Simulation summary

We ran hybrid DFT (HSE06) on orthorhombic cesium lead iron bromide Cs2PbFeBr6 (space group Immm) and found that its largest magnitude of the magnetisation integrated over one Fe-centred atomic sphere is 3.62 μ_B.